First-principles data

## MgB2O4 in C2/c
HSE06 with independent particles results
Abbe number ν_d calculated with HSE06 bands: 109.9
independent-particle optical dielectric constant from the HSE06 band structure: 2.73
HSE06 absorption coefficient at 193 nm: 0 per μm

## CrRuP in Pnma
r2SCAN results
maximum on-site magnetic moment: 3.01 Bohr magnetons
saturation magnetic polarisation J_s: 0.00 T
E(lowest non-FM order) − E(FM): -265 meV per magnetic atom

## SiSe in Cmc2₁
r²SCAN+D4 results
ε_s: 10.4

## Ba2ZnGe2O7 in P-421m, gap: HSE06, wavelength: 589, thickness: 500
r²SCAN with independent particles and HSE06's gap results
spread in the absorption edge across light polarizations: 0.05 eV
α at λ = 589 nm: 0.00 per μm
theoretical maximum solar cell efficiency for a film 500 nm thick: 0.0 %
high-frequency dielectric constant ε_∞ in the independent-particle approximation: 3.01
constringence: 47.2

## HgZnPb₂Sb₄ in I4̄
r²SCAN+rVV10 results
mass density: 7.09 g/cm3
E_hull (compound itself excluded from the hull): 114 meV per atom
cohesive energy per atom: 2.40 eV per atom
DOS(E_F): 0.119 per eV per atom

## In₃Se₂S₂ in C2/m
r²SCAN+rVV10 results
formation energy per atom: -0.68 eV per atom

## Zr4AsTe5 in P3m1
r²SCAN+rVV10 results
mass density: 6.56 g/cm3
E_hull (compound itself excluded from the hull): 45 meV per atom
cohesive energy per atom: 5.04 eV per atom
DOS(E_F): 0.40 per eV per atom

## ScCrC₂ in Pmmn
r²SCAN, for the best-conducting or the mean polarisation results
remark: above a zero of ε1 at 0.44 eV that is too damped to count
ħω_p of the lowest plasmon (most conductive polarisation or polarisation average): 10.96 eV

## BaSr2MgSi2O8 in P-3m1
r2SCAN results
modulus of rigidity (G): 70 GPa
elastic modulus (E): 173 GPa

## Na₅Sn₂ in R3̄m
r²SCAN+rVV10 results
formation energy per atom: -0.24 eV per atom

## TaFeGe in Pnma
r2SCAN results
modulus of rigidity (G): 87 GPa
elastic modulus (E): 225 GPa

## Y2AsS in R-3m, wavelength: 633, thickness: 10
r2SCAN results
a*: -6
CIELAB b*: -16
chroma in the L*a*b* color space: 17
solar absorptance of a flat surface: 49 %
daylight transmittance at a film thickness of 10 nm: 76 %
photon-energy span of the hyperbolic band: 0.00 eV